First-principles data

## cubic LiF (Fm-3m), (001) slab, 17.6 Å film
LDA results
ionization potential: 8.03 eV
experiment: LiF (Fm-3m): ionisation energy = 12 eV (approximate value, top of F 2p valence band)

## rhombohedral ZnPtAs2 (R3m), (11-20) slab, 4.1 Å film
PBE results
ionization potential: 4.85 eV